{"compound": "gaseous Ta(NEt)Cl3", "system": "name: trichloro(ethylimido)tantalum", "method": "binary-encounter-Bethe (BEB) theory on Hartree-Fock orbitals with an ωB97M-V threshold", "remark": "not checked against measurements; Hartree-Fock's electronic state may differ from DFT's", "total cross section for ionization by electron impact at 10 eV [Å²]": 0.0574, "total cross section for ionization by electron impact at 12 eV [Å²]": 0.575, "total cross section for ionization by electron impact at 15 eV [Å²]": 2.14, "total cross section for ionization by electron impact at 20 eV [Å²]": 6.90, "total cross section for ionization by electron impact at 30 eV [Å²]": 13.4, "total cross section for ionization by electron impact at 50 eV [Å²]": 18.8}
{"compound": "gaseous RuOI", "system": "name: iodooxoruthenium", "method": "binary-encounter-Bethe (BEB) theory on Hartree-Fock orbitals with an ωB97M-V threshold", "remark": "not checked against measurements; its ionization threshold is unsure; Hartree-Fock's electronic state may differ from DFT's; a ground state's spin is unsure", "total cross section for ionization by electron impact at 10 eV [Å²]": 0.197, "total cross section for ionization by electron impact at 12 eV [Å²]": 1.20, "total cross section for ionization by electron impact at 15 eV [Å²]": 2.88, "total cross section for ionization by electron impact at 20 eV [Å²]": 5.41, "total cross section for ionization by electron impact at 30 eV [Å²]": 8.54, "total cross section for ionization by electron impact at 50 eV [Å²]": 10.7}
{"compound": "gaseous BiBr2", "system": "name: bismuth dibromide", "method": "binary-encounter-Bethe (BEB) theory on Hartree-Fock orbitals with an ωB97M-V threshold", "remark": "not checked against measurements", "total cross section for ionization by electron impact at 10 eV [Å²]": 0.302, "total cross section for ionization by electron impact at 12 eV [Å²]": 1.05, "total cross section for ionization by electron impact at 15 eV [Å²]": 3.51, "total cross section for ionization by electron impact at 20 eV [Å²]": 6.84, "total cross section for ionization by electron impact at 30 eV [Å²]": 10.5, "total cross section for ionization by electron impact at 50 eV [Å²]": 12.7}
{"compound": "gaseous MoH2F2", "system": "name: difluorodihydridomolybdenum", "method": "binary-encounter-Bethe (BEB) theory on Hartree-Fock orbitals with an ωB97M-V threshold", "remark": "not checked against measurements; Hartree-Fock's electronic state may differ from DFT's; a ground state's spin is unsure", "total cross section for ionization by electron impact at 10 eV [Å²]": 0.0195, "total cross section for ionization by electron impact at 12 eV [Å²]": 0.107, "total cross section for ionization by electron impact at 15 eV [Å²]": 0.501, "total cross section for ionization by electron impact at 20 eV [Å²]": 1.67, "total cross section for ionization by electron impact at 30 eV [Å²]": 3.88, "total cross section for ionization by electron impact at 50 eV [Å²]": 5.85}